Formula, Space group, Method, Remark, E_form [eV atom⁻¹]
MgCo₆As₃P, #187, GGA-PBE, -, -0.40
Li₂InSb, #123, PET-OMat-S (machine-learned potential), -, -0.33
CuSn2SbBr8, P4mm, rev-vdW-DF2, -, -0.63
In₃Ag₅O₄, #65, GGA-PBEsol, doubtful: it includes the strain energy of another functional's geometry, -0.45
TaNbP₂, #1, PET-MAD-S 1.6+D3(BJ) (machine-learned potential), -, -1.11
ScBP2, P-3m1, DFT-LDA, doubtful: it includes the strain energy of another functional's geometry, -0.58
NiP₂O₆, #2, vdW-DF-C09, doubtful: it includes the strain energy of another functional's geometry, -1.70
BeAu₄S₆, #166, GGA-PBE, -, -0.05